tetragonal CaBe2N2 (I4/mcm, no. 140)
functional: r²SCAN
mass per unit volume: 2.73 g/cm3
energy above the convex hull of competing phases: -92 meV per atom
E_coh: 5.13 eV per atom

monoclinic La4Ac2B2N7 (C2/m, no. 12)
functional: r²SCAN+rVV10
mass per unit volume: 7.71 g/cm3
energy above the convex hull of competing phases: 21 meV per atom
E_coh: 6.24 eV per atom
density of states at the Fermi level: 0.07 per eV per atom

cubic Cs2InAlF6 (Fm-3m, no. 225)
functional: r²SCAN+rVV10
mass per unit volume: 4.85 g/cm3
energy above the convex hull of competing phases: 28 meV per atom
E_coh: 4.53 eV per atom

rhombohedral BiInTe (R-3m, no. 166)
functional: r²SCAN+rVV10
mass per unit volume: 6.80 g/cm3
energy above the convex hull of competing phases: 43 meV per atom
E_coh: 2.81 eV per atom
density of states at the Fermi level: 0.05 per eV per atom

KNa2VO4 (I-42m)
functional: r²SCAN
mass per unit volume: 2.78 g/cm3
energy above the convex hull of competing phases: 1 meV per atom
E_coh: 4.74 eV per atom

cubic YMgTl2 (Fm-3m, no. 225)
functional: GGA-PBE
mass per unit volume: 8.32 g/cm3
energy above the convex hull of competing phases: 44 meV per atom
E_coh: 2.65 eV per atom
density of states at the Fermi level: 0.48 per eV per atom

Mg5TaO3N3 (C2/m)
functional: r²SCAN+rVV10
mass per unit volume: 5.52 g/cm3
energy above the convex hull of competing phases: 13 meV per atom
E_coh: 5.55 eV per atom

orthorhombic Cs2Sn2BrCl5 (Pmc21, no. 26)
functional: r²SCAN+rVV10
mass per unit volume: 3.67 g/cm3
energy above the convex hull of competing phases: 16 meV per atom
E_coh: 3.30 eV per atom